Formula	Case	Functional	Remark	Lattice thermal conductivity at 300 K (1e17 defects/cm³) [W/(m K)]	Lattice thermal conductivity at 300 K (1e18 defects/cm³) [W/(m K)]	Lattice thermal conductivity at 300 K (1e19 defects/cm³) [W/(m K)]	Lattice thermal conductivity at 300 K (1e20 defects/cm³) [W/(m K)]	Lattice thermal conductivity at 300 K (1e21 defects/cm³) [W/(m K)]
cubic AlP	O interstitial, defect charge -2, carrier-phonon scattering not included	r²SCAN + T-matrix and Boltzmann transport	this method missed its lab check on dopants that give free carriers; the defect's scattering is probably a little low	106	104	90.1	49.0	18.1